formula; symmetry; system; functional; remark; result
Bi2Sb2S3Te3; P2/m; sheet, 2 layers; r²SCAN+D3(BJ); -; computed minimum direct band gap 0.448 eV
TaWS4; Pmmn; V substituting for Ta, 1 in 4; SevenNet-l3i5 (machine-learned potential); doubtful: it includes the strain energy of another functional's geometry; substitutional energy 0.42 eV